DFT results

r²SCAN+rVV10 gives AlEt3 adsorbed on Ge(100)-(2×1), with one OH and one H on each dimer, and every OH on the same side of the row (molecular adsorption, coverage 0.78 nm⁻²) (remark: at best metastable, as a reacted form is lower in r2SCAN+rVV10) a total Bader charge summed over the adsorbate atoms, net of nuclear charge of 0.01 e and a vacuum-level change caused by the adsorbate of 0.47 eV.

rev-vdW-DF2 predicts that RuCl₄ on the (0001) surface of ruthenium precovered with 11.8 hydrogen atoms per nm² (surface cell area 1.02 nm²) has a q_Bader(ads) of -0.99 e, a change in work function due to adsorption of 0.02 eV and a largest harmonic frequency of the adsorbed species of 318 1/cm.

r²SCAN+rVV10 gives NF₃ on an initially clean (110) surface of InP (coverage 0.68 per nm², reacted: split into N (on In and P), 2 × F (on P) and F (on In), 3 F-N bonds opened) (remark: this method missed its lab check; other products may be lower) an E_ads for reactive adsorption from the gas phase (negative if exothermic) of -8.31 eV.

HSE predicts that the silicon-nitrogen pair (Si_Al–Nᵢ) in 2H-AlN (charge -1, spin 1/2, about C1 symmetry, nucleus: Al with 4 N at 1.89 to 1.91 Å, 2.69 Å from the atom with the most spin) (remark: this charge is never the stable one; the isotropic part lacks core polarization) has an isotropic component of the aluminum-27 hyperfine interaction of -3.62 MHz and a ²⁷Al dipolar hyperfine coupling b (A∥ = a_iso + 2b) of 6.86 MHz.

r²SCAN on HSE06 geometries predicts that the aluminum-titanium pair (Al_Zr–Ti_Hf) in HfZrO₄ (Pc) (polar orthorhombic phase, Hf and Zr in alternate (001) planes, charge 0, spin 1/2, about C1 symmetry, nucleus: O with 1 Al at 1.97 Å, 1 Hf at 2.31 Å and 1 Zr at 2.46 Å, with the most spin) (remark: a lower, rearranged state exists; in a test radical the isotropic part was over 25% off the all-electron value) has a ¹⁷O Fermi contact term of -96.6 MHz and an electron–nuclear dipolar coupling constant T for ¹⁷O (A∥ = A_iso + 2T) of -116 MHz.

r²SCAN+rVV10 predicts that one NH3 molecule in amorphous GeS2 (at one cell's lowest site, centred 2.14 Å from the nearest atom of the undisturbed glass, closest contact N to Ge 1.99 Å, at rest) (remark: a learned potential made the glass; bonds of the glass change) has a total Bader charge of the molecule of 0.13 e, a bond length (maximum over the molecule's bonds) of 1.037 Å, a largest single-atom displacement of the glass network of 1.09 Å and a strain energy of the glass network of 0.95 eV.

GGA-PBEsol gives the band of the bend of OH bonded to two Zn (one mode per cell) at the reacting site before the step O-H* + TiCl4 → O-TiCl3* + HCl on amorphous InGaZnO4 with 6.9 OH per nm² (1.2 nm² cell) (remark: not checked against measurements; one small patch, and a learned potential made the glass) an IR band intensity per simulation cell (electric field along the surface normal) of 0.1 km/mol.

r²SCAN+rVV10 gives a shorted MIM capacitor with a wurtzite Al₀.₆₇Sc₀.₃₃N(0001) dielectric and Pt(111) electrodes (N = 8 cation planes, ordered alloy, minority cation in zigzag chains, fcc Pt strained to the film, abrupt monodomain model, Mo monolayer substituted for the interfacial electrode plane at the top, polarization directed at the top interface) (remark: the same calculation in HSE06 missed its lab check; an electrode reconstructed) an n-type Schottky barrier with polarisation pointing away from the interface of 1.81 eV, an electron Schottky barrier height with polarization pointing toward the interface of 1.49 eV, a p-type SBH (polarization away from the interface) of 1.43 eV and a Φp (P pointing toward the interface) of 1.74 eV.

LAK on r²SCAN geometries gives an O atom (bonded to 4 In and 1 Zn; to 3 In and 1 Zn without the defect; 2.90 Å from the defect) at an O vacancy with one H 3.8 Å away (charge -1; as H on metal; the missing O was bonded to 3 In and 1 Zn; the metals nearest to the vacant site are Zn at 1.8 Å, In at 1.8 Å, In at 2.2 Å, Zn at 2.9 Å and In at 3.2 Å) in In-Zn-O in the amorphous phase (In:Zn at. ratio 2:1) (remark: such values missed their lab check; a learned potential made the glass; it may ionize in a larger cell; metals trap two of the electrons, and in HSE06 such forms are almost never as stable as charge +1) a ¹⁷O quadrupole coupling C_Q (eQV_zz/h) of -1.85 MHz.

PBEsol on HSE06 geometries predicts that the carbon-hafnium pair (C_O–Hf_Zr) in baddeleyite (ZrO₂) (charge +1, spin 1/2, on the O site with 3 Zr at a mean 2.09 Å, about C1 symmetry, nucleus: O with 3 Zr at 2.13 to 2.29 Å and 1 Hf at 2.14 Å, 2.68 Å from the atom with the most spin) has a ¹⁷O Fermi contact term of -5.07 MHz, an electron–nuclear dipolar coupling constant T for ¹⁷O (A∥ = A_iso + 2T) of -2.05 MHz, an e²qQ/h for ¹⁷O of -0.77 MHz and a ∫(ρ↑ − ρ↓) dV over the atom's Voronoi cell of 0.015 electrons.

HSE06 on r²SCAN geometries predicts that an O atom (bonded to 3 In and 1 Zn; 2.61 Å from the defect) at an O vacancy with one H 3.6 Å away (charge -1; as H on metal; the missing O was bonded to 2 In, 1 Ga and 1 Zn; the metals nearest to the vacant site are Zn at 1.8 Å, In at 1.8 Å, Zn at 2.5 Å, In at 2.7 Å and In at 3.5 Å) in amorphous In-Ga-Zn oxide (In:Ga:Zn = 4:1:1) (remark: such values missed their lab check; a learned potential made the glass; it may ionize in a larger cell; metals trap two of the electrons, and in HSE06 such forms are almost never as stable as charge +1) has a ¹⁷O quadrupole coupling C_Q (eQV_zz/h) of 2.55 MHz.

HSE gives substitutional zinc on the lanthanum site (Zn_La) in hexagonal La₂O₃ (P-3m1) (charge -2, spin 1/2, about Cs symmetry, nucleus: Zn with 3 O at 2.13 to 2.14 Å, part of the defect and with the most spin) (remark: this charge is never the stable one; the isotropic part lacks core polarization) a principal component of A(⁶⁷Zn) with the smallest absolute value of 837 MHz, an intermediate-magnitude principal value of the ⁶⁷Zn hyperfine tensor of 837 MHz and a largest-magnitude principal value of the ⁶⁷Zn hyperfine tensor of 864 MHz.